First-principles data

orthorhombic IrNi2Cu (110) surface (space group Pmmm), 8.4 Å thick by DFT-PBEsol => mean nearest-neighbour (NN) spacing 2.508 Å, separation of the film's two opposite outermost atomic planes 6.351 Å, shortest nearest-neighbor distance 2.477 Å
cubic Li2LuIn (110) surface (space group Fm-3m), 4.8 Å thick by DFT-PBE => mean nearest-neighbour (NN) spacing 2.970 Å, separation of the film's two opposite outermost atomic planes 4.160 Å, shortest nearest-neighbor distance 2.961 Å
monoclinic Ti3SeS2 (010) surface (space group Cm), 9.8 Å thick by DFT-PBEsol => mean nearest-neighbour (NN) spacing 2.424 Å, separation of the film's two opposite outermost atomic planes 8.945 Å, shortest nearest-neighbor distance 2.341 Å
Hg4ZnS5 (space group R3m), (11-20) surface, 4.2 Å film by DFT-PBE => mean nearest-neighbour (NN) spacing 2.431 Å, separation of the film's two opposite outermost atomic planes 2.535 Å, shortest nearest-neighbor distance 2.267 Å
rhombohedral InGaMgO4 (11-20) surface (space group R3m), 8.4 Å thick by DFT-PBEsol => mean nearest-neighbour (NN) spacing 1.957 Å, separation of the film's two opposite outermost atomic planes 6.925 Å, shortest nearest-neighbor distance 1.850 Å
rhombohedral CuZnAsBr (space group R3m), 2D form, 2 layers thick by PBE+D3(BJ) => mean nearest-neighbour (NN) spacing 2.420 Å, height difference Δz between the highest and lowest atoms 10.84 Å, average layer-to-layer distance 7.010 Å
rhombohedral Be2Co4GaGe (11-20) surface (space group R-3m), 5.8 Å thick by DFT-PBEsol => mean nearest-neighbour (NN) spacing 2.306 Å, separation of the film's two opposite outermost atomic planes 4.301 Å, shortest nearest-neighbor distance 2.284 Å
rhombohedral BeGeAs2 (11-20) surface (space group R3m), 7.7 Å thick by DFT-PBE => mean nearest-neighbour (NN) spacing 2.291 Å, separation of the film's two opposite outermost atomic planes 6.269 Å, shortest nearest-neighbor distance 2.191 Å
IrMoO5 (space group Amm2), (010) surface, 9.9 Å film by DFT-PBE => mean nearest-neighbour (NN) spacing 1.883 Å, separation of the film's two opposite outermost atomic planes 8.772 Å, shortest nearest-neighbor distance 1.770 Å
rock-salt NbC (space group Fm-3m), (001) surface, 11.2 Å film by DFT-PBE => mean nearest-neighbour (NN) spacing 2.186 Å, separation of the film's two opposite outermost atomic planes 9.066 Å, shortest nearest-neighbor distance 2.102 Å
2H-LiNbS2 (11-20) surface (space group P6_3/mmc), 5.1 Å thick by DFT-PBE => mean nearest-neighbour (NN) spacing 2.415 Å, separation of the film's two opposite outermost atomic planes 3.712 Å, shortest nearest-neighbor distance 2.335 Å
antiferrodistortive strontium titanate (100) surface, 11.1 Å thick by DFT-PBE => mean nearest-neighbour (NN) spacing 2.005 Å, separation of the film's two opposite outermost atomic planes 10.43 Å, shortest nearest-neighbor distance 1.770 Å